Simulation summary

Within HISS, C on O's site next to a vacancy of O in β-Ga2O3 (C2/m) (on the O site with 3 Ga neighbours at a mean 1.91 Å and the O site with 4 Ga neighbours at a mean 2.01 Å, net spin 1 μB at charge +1 and 0 μB at charge 0, in a metastable form at charge +1) (remark: one charge is never the lowest (negative U); the host also self-traps holes; such values missed their lab check) is found to have an emission width at 0 K (hole capture at charge 0) of 0.53 eV.
bulk SnO2 (P42/mnm) in which Se substitutes for 4.17 mol% of the Sn (dopant density 1.1×10²¹ cm⁻³) (periodic neutral impurities, r2SCAN lattice of the undoped host, spin-orbit coupling neglected) was studied in TASK on r2SCAN geometries (remark: not checked against measurements), where its mean energy of the Se p level in the conduction band (above the valence band edge) equals 5.20 eV, its bottom of the Se p level in the conduction band (above the valence band edge) equals 4.79 eV, its top of the Se p level in the conduction band (above the valence band edge) equals 5.84 eV, its filling of the Se p level in the conduction band equals 0.0 % and its share on Se of the Se p level in the conduction band equals 37 %.
Ar bound to the Al vacancy in intermetallic PtAl2 (Fm-3m, cubic) (Ar with 4 Pt and 6 Al neighbors, including vacancy formation, chemical potentials from gaseous Ar and pure Al) was studied in r2SCAN+rVV10 on rescaled r2SCAN geometries (remark: not checked against measurements), where its solution energy (without zero-point energy) equals 5.90 eV and its solution energy (with zero-point energy from r2SCAN) equals 5.93 eV.
An ordered monolayer of the phosphonic acid C4H11O3P (R-PO(OH)2 → RPO3H* + ½ H2, R = butyl) on bare Re(0001) substrate (3.81 molecules per square nanometre, with 1 in the computational cell) was studied in rev-vdW-DF2, where its number of gauche bonds in the tails equals 0 per cell, its mean number of bonds to the surface equals 3 per molecule and its mean bond length from the molecule's O to the surface's Re equals 2.30 Å.
Within ωB97M-V/SMD//B3LYP-D4 with no outer waters, the aqueous equilibrium [Zr(OH)2(H2O)6]²⁺ + C4H6O5 ⇌ [Zr(C4H4O5)(H2O)5]²⁺ + 3 H2O (ligand, in any protonation state: L-malate) (remark: not checked against measurements, and ωB97M-V/SMD's mean absolute error on binding constants is 9.3 log units) is found to have a log10 of the equilibrium constant at 25 °C of 7.4 and a standard Gibbs energy of reaction at 25 °C of -42.1 kJ/mol.
Within HSE06 ΔSCF, an In atom (bonded to 6 O at 2.03 to 2.27 Å; bonded to the added O; 4.6 Å into the amorphous InGaZnO4 from the interface) at interstitial O (charge -2; 3.6 Å into the amorphous InGaZnO4 from the interface) in a stack of a-SiO2/a-InGaZnO4 stack (remark: atoms' shifts narrowly missed their lab check; one small model of the interface; includes a wider rearrangement of the stack) is found to have a core-level In 3d binding-energy shift (relative to the mean line inside the amorphous InGaZnO4 without the defect) of -1.06 eV.
Within B2GP-PLYP-D3(BJ)//ωB97X-D3(BJ), the gas-phase dissociative ionization e⁻ + Ir(NMe2) → Ir + NMe2⁺ (rearranged) + 2 e⁻ (remark: not checked against measurements) is found to have a thermochemical threshold energy at 0 K of 8.67 eV.
Within r2SCAN meta-GGA, an O atom (bonded to 2 In and 1 Ga; 3.18 Å from the defect) at an O vacancy (charge 0; the missing O was bonded to 2 In and 2 Ga; nearest metals In at 2.0 Å, Ga at 2.0 Å, Ga at 2.4 Å, In at 2.9 Å and In at 3.4 Å) in indium gallium oxide (amorphous, 1 In per 1 Ga) (remark: such values missed their lab check; a learned potential made the glass) is found to have a quadrupole coupling C_Q of ¹⁷O of 5.46 MHz and a field-gradient asymmetry η of 0.21.
Co(tmeda)Cl2 adsorbed on Si-terminated CoSi2(111) (tmeda: tetramethylethylenediamine) was studied in rev-vdW-DF2 (remark: this method missed its lab check on binding energies; some starts fell apart, so it may be short-lived), where its harmonic free energy of adsorption at 10 Pa (200 °C) equals -0.82 eV, its harmonic free energy of adsorption at 10 Pa (300 °C) equals -0.51 eV and its harmonic free energy of adsorption at 10 Pa (400 °C) equals -0.21 eV.
the product complex of the gas-phase ligand exchange Cu(iPr-amd) + BCl3 → CuCl + BCl2N(C(CH3)(NCH(CH3)2))(CH(CH3)2) (singlet; iPr-amd: N,N'-diisopropylacetamidinate) was studied in PW6B95-D3(BJ)//ωB97X-D3(BJ) (remark: not checked against measurements), where its enthalpy at 298 K relative to the separated reactants equals -289.9 kJ/mol.
Within r2SCAN meta-GGA, a Ga vacancy with added 3 H near the interface of SiO2 on the polar faces of GaN (depth 3.3 Å in the GaN, Ga-polar (0001) face against SiO2, interface 1) (remark: one site in one model; the defect moves or rebonds away from this site; not checked against measurements) is found to have a binding energy (positive if bound) relative to 3 free H atoms (Fermi level at the VBM of GaN) of 13.32 eV.
Within r2SCAN ΔSCF on r2SCAN+rVV10 geometries, an N atom (in C6H17N3Zr; bonded to 2 C and Zr; accepting an H bond from O) of the adsorbed product of the step O-Zr(NMe2)3* + O → O-Zr(NMe2)2(NMeCH2)* + OH (earlier: Zr(NMe2)4 binds at O-H and loses NMe2 as HNMe2) on α-cristobalite SiO2(101) surface with 4.9 single silanol groups per nm² (surface coverage 0.61 nm⁻²) (remark: its lab check passed, but had no case like this; the product may have lower forms) is found to have a core-level N 1s binding energy (from the vacuum level of the adsorbate-free surface, calibrated to one measured line) of 403.62 eV.